DFT (r2SCAN) run on V4Ga3Al (Pm) finished: states at the Fermi level per eV per atom of its element (V 3d) = 0.55, states at the Fermi level per eV per atom of its element (Ga 4s) = 0.018, states at the Fermi level per eV per atom of its element (Ga 4p) = 0.086, states at the Fermi level per eV per atom of its element (Al 3p) = 0.090
DFT (r2SCAN) run on Ba₂Cu₆As₃ (P6̄2m) finished: reflectance (450 nm) = 45 %, reflectance (550 nm) = 37 %, reflectance (633 nm) = 45 %, reflectance (650 nm) = 45 %